DFT results

1. NaBeP (P63/mmc, no. 194): r²SCAN+rVV10 G-modulus 45 GPa, Young's modulus E 106 GPa
2. MnNi2Pt (P4/mmm, no. 123), (111) face: DFT (r2SCAN) surface formation energy 1.96 J/m²
3. ZnZrTa2O8 (P-1, no. 2): DFT (r2SCAN) calculated E_g^dir 3.76 eV
4. Sn4TeSe7 (R3m, no. 160), temperature: 900, bands: hse06, doping: 19: Boltzmann transport in two models of scattering (r²SCAN's bands fitted to HSE06's, with spin-orbit coupling) two-signed Seebeck coefficient at 900 K -159 uV/K
5. Na12Sr2Ca(CN2)9 (P-3m1, no. 164): hybrid DFT (HSE06) calculated E_gap 4.36 eV
6. Ca2Y3N4 (R-3m): DFT (r2SCAN) V/N 17.5 A^3/atom
7. TiP2O7 (Fdd2), (010) surface: r²SCAN+rVV10 ionization energy 9.17 eV
8. MgAg7 (Fm-3m): revTPSS total magnetic moment per atom 0.00 μB/atom
9. CaMg2Si4As6 (P312, no. 149): DFT (PBEsol) compression modulus 64 GPa
10. La6YCd (P-6): DFT (r2SCAN) formation energy per atom -0.07 eV atom⁻¹
11. Li3Nb4Ru3RhGe4 (P-43m, no. 215), temperature: 300: Boltzmann equation in PET-MAD, on a structure that the potential relaxed and DFT didn't κ_C/(κ_P + κ_C) at 300 K (phonon BTE, ML potential) 3.43 %, Γ_4ph/Γ_total of heat-carrying modes (300 K, BTE, ML potential) 5.3 %, thermal-conductivity-weighted median phonon mean free path at 300 K from the BTE with a machine-learning interatomic potential 41.4 nm, lattice thermal conductivity along the a axis at 300 K from the Boltzmann transport equation with a machine learning interatomic potential 10.93 W/m-K, phononic thermal conductivity κ_ph parallel to the crystallographic b axis at 300 K from the BTE with a machine learning potential (MLP) 10.93 W/m-K, c-axis κ_lat at 300 K from Boltzmann transport with a machine-learned force field 10.93 W/m-K
12. K2Ni2O3 (I213, no. 199): r²SCAN+U V/N 19.4 A^3/atom
13. Hf2ZrB4N (R-3m), (01-18) surface: DFT (r2SCAN) surface formation energy 2.36 J/m²
14. CdAl2SnSb4 (I-4, no. 82), gap: own, wavelength: 365, period: 100, width: 30, height: 150: r²SCAN+rVV10, with independent particles film n at 365 nm 3.89, 365 nm k value of the film 2.56
15. Mg3H4O (R-3m): r²SCAN+rVV10 formation energy per atom -0.91 eV atom⁻¹
16. GeB2As4O11 (C2, no. 5): hybrid DFT (HSE06) high-frequency dielectric constant 2.80, lowest zone-centre optical mode frequency 42 cm⁻¹, max. Gamma-point phonon frequency (incl. LO/TO splitting) 1460 cm⁻¹
17. GaAlSb2 (I-42d, no. 122), temperature: 300: hybrid DFT (HSE06) κ_L,c (300 K, BTE, HSE06) 43.28 W/m-K
18. Cs2Au3Br (P-3m1, no. 164), (01-13) face: r²SCAN+rVV10 surface formation energy 0.45 J/m²
19. InSbTe (Pnma): rev-vdW-DF2 formation energy per atom -0.19 eV atom⁻¹
20. Li16Cu5Al11 (F-43m): DFT (r2SCAN) reflectance contrast between polarisations at 633 nm 0 points, a* − b* 60
21. orange HgI2 (P42/nmc, no. 137): hybrid DFT (HSE06) calculated E_g^dir 2.19 eV; vs measured: HgI2 (tetragonal, P42/nmc): band gap = 2.13 eV (300 K, direct)
22. ScMnPd2 (P4/mmm, no. 123), (211) face: DFT (r2SCAN) surface formation energy 1.51 J/m²
23. V2C (P-3m1, no. 164): phonons alone in r²SCAN, at 300 K r2SCAN electron mean free path at 300 K, including any spin-orbit correction 10.5 nm, ρ_ph(300 K) 24.18 μΩ cm
24. NiPdS2 (P42/m), temperature: 300: Boltzmann equation in PET-MAD, on a structure that the potential relaxed and DFT didn't mean phonon thermal conductivity κ_ph at 300 K from the Peierls-Boltzmann equation with a learned interatomic potential 27.36 W/m-K, maximum directional lattice thermal conductivity κ_lat at T = 300 K (BTE with MLIP force constants) 27.73 W/m-K, κ_L along the lowest-κ direction at 300 K (MLIP, BTE) 27.17 W/m-K, κ_L,max/κ_L,min at 300 K (MLIP, BTE) 1.02, mean phonon thermal conductivity κ_ph at 300 K for isotopically pure material (Boltzmann transport, machine-learned force field) 29.46 W/m-K, mean frequency-normalised phonon linewidth at 300 K from MLIP-based Boltzmann transport 0.38 %
25. GaOCl (Pbca, no. 61): hybrid DFT (HSE06) formation energy per atom -1.67 eV atom⁻¹
26. GaAl3P4 (P3m1, no. 156): r²SCAN+rVV10 formation energy per atom -0.67 eV atom⁻¹
27. Fe5OsBe4Si6 (P4/mmm, no. 123), (201) face, NM calculation: DFT (PBEsol) surface formation energy 2.32 J/m²
28. SiSe2 (I-4): hybrid DFT (HSE06) total magnetic moment per atom 0.00 μB/atom
29. Li2BeGeS4 (Pc, no. 7): DFT (r2SCAN) calculated E_gap 3.15 eV
30. GaSi2Se (P-3m1, no. 164): r²SCAN+rVV10 formation energy per atom -0.33 eV atom⁻¹
31. CuZn2 (Cmcm, no. 63): r²SCAN+rVV10 total magnetic moment per atom 0.00 μB/atom
32. Ga4Sb3As (P-43m): r²SCAN+rVV10 total magnetic moment per atom 0.00 μB/atom